Crystal, Space group, System, Theory, Y off-centering distance d_off [Å]
wurtzite zinc monoxide, "P63mc, No. 186", "substitutional Y on the Zn site, charge +1", r2SCAN, 0.10
boron nitride, "F-43m, No. 216", "substitutional Y on the B site, neutral", r2SCAN, 0.01
3C-SiC, F-43m, "Y on Si's site, charge -1", r2SCAN, 0.01